DFT results

* Lu3ScAg4 (Im-3m): revTPSS DOS at EF 0.582 states/eV per atom
* HfFeSe (F-43m), +1.2% uniaxial strain along [111]: GGA-PBE DOS at EF 0.155 states/eV per atom, avg. Fermi velocity vF 2.130 10⁵ m/s, energy relative to the unstrained structure 1.209 meV/atom, uniaxial stress (+ tensile, − compressive) 1.833 GPa
* MgCrO2 (R-3m): r²SCAN (remark: not the ground state) DOS at EF 0.866 states/eV per atom, avg. Fermi velocity vF 1.454 10⁵ m/s, spin polarization near EF 84.14 %, max. atomic spin moment ms 3.082 Bohr magnetons
* ScBSb2 (P3m1): DFT-LDA DOS at EF 0.811 states/eV per atom, avg. Fermi velocity vF 2.398 10⁵ m/s
* Tl2CS (R-3m): GGA-PBEsol DOS at EF 0.559 states/eV per atom, avg. Fermi velocity vF 6.328 10⁵ m/s
* Ni (Fm-3m): r²SCAN DOS at EF 1.338 states/eV per atom, avg. Fermi velocity vF 3.505 10⁵ m/s, spin polarization near EF -78.59 %, max. atomic spin moment ms 0.764 Bohr magnetons [lab value: ordered moment 0.6 μB (fcc, for Ni, 0 K, neutron diffraction)]
* Ni2CoMgC (P4/mmm), shear strain of +1.5% between the [100] and [001] directions: DFT-LDA DOS at EF 0.680 states/eV per atom, energy relative to the unstrained structure 0.610 meV/atom, shearing stress 1.210 GPa
* ordered Ba0.5Ca0.5MnO3 (P4/mmm): GGA-PBE (remark: not the ground state) DOS at EF 0.188 states/eV per atom, spin polarization near EF 99.82 %, max. atomic spin moment ms 2.390 Bohr magnetons
* VBN2 (P-6m2): r²SCAN (remark: not the ground state) DOS at EF 0.319 states/eV per atom, avg. Fermi velocity vF 2.769 10⁵ m/s, spin polarization near EF 71.24 %, max. atomic spin moment ms 1.073 Bohr magnetons
* rock-salt NbC: PW91 DOS at EF 0.362 states/eV per atom, avg. Fermi velocity vF 8.210 10⁵ m/s
* SrSc2NbO6 (R32), at 3 GPa: GGA-PBE DOS at EF 0.650 states/eV per atom
* Mn2BiTiO6 (R3): GGA-PBE DOS at EF 0.506 states/eV per atom, spin polarization near EF -100 %, max. atomic spin moment ms 3.905 Bohr magnetons
* InBP2 (R3m), under 1.5 GPa pressure: GGA-PBEsol DOS at EF 0.119 states/eV per atom
* rock-salt InN (Fm-3m): PBEsol+SOC (remark: doubtful) DOS at EF 0.007 states/eV per atom
* VSi (Fm-3m): GGA-PBEsol DOS at EF 0.985 states/eV per atom, avg. Fermi velocity vF 3.654 10⁵ m/s, C11 340.0 GPa, C12 55.09 GPa, C44 -5.99 GPa
* NbP (P-6m2): PBE+rVV10L DOS at EF 0.212 states/eV per atom, avg. Fermi velocity vF 3.587 10⁵ m/s